Calculated properties

DFT (r2SCAN) predicts that Pb₅Si₃ (P3m1) (at 2 GPa) has a D(E) averaged from about 0.2 eV below to about 0.2 eV above EF of 0.414 states/eV per atom.
DFT (PBE) predicts that cubic perovskite strontium cobaltite (Pm-3m) has a D(E) averaged from about 0.2 eV below to about 0.2 eV above EF of 0.683 states/eV per atom, a spin polarization ratio near the Fermi energy of -73.70 % and a largest local magnetic moment (spin contribution) of 1.847 μB. As measured, it has an ordered moment of 2.1 μB (cubic perovskite, polycrystal, for Co, electrochemical synthesis).
DFT (PBE) gives CuAuO₂ (R-3m) a D(E) averaged from about 0.2 eV below to about 0.2 eV above EF of 0.502 states/eV per atom and a ⟨vF⟩ of 3.227 10⁵ m/s.
DFT (PBE) gives Mn2PtNi5 (Pmmm) (on the lattice of Mn2CoNi5) a D(E) averaged from about 0.2 eV below to about 0.2 eV above EF of 1.036 states/eV per atom, a spin polarization ratio near the Fermi energy of 16.09 % and a largest local magnetic moment (spin contribution) of 2.952 μB.